Simulation summary

Q: What does DFT-r2SCAN give for rhombohedral LiTi3C2O2 [R-3m, rhombohedral]?
A: The rigidity modulus is 129 GPa and the Young's modulus of elasticity is 314 GPa.